Calculated properties

| compound | symmetry | system | method | remark | result |
|---|---|---|---|---|---|
| copper | Fm-3m, No. 225 | interstitial-substitutional H-S pair (S on the Cu site), 108 atoms in the defect-free supercell | DFT-r2SCAN | not checked against measurements | E_bind for the most energetically favourable geometry found (positive if bound) 0.022 eV |
| aluminum | Fm-3m, No. 225 | H_i-N_i defect pair, 108-atom host supercell, solutes separated by 2.30 Å, 2 host atoms adjacent to both, 4 aluminum atoms around H and 4 around N | RPBE on rescaled r²SCAN geometries | not checked against measurements; takes r2SCAN's k-mesh correction, which is too large for this functional | E_bind (> 0 attractive, < 0 repulsive) 0.118 eV |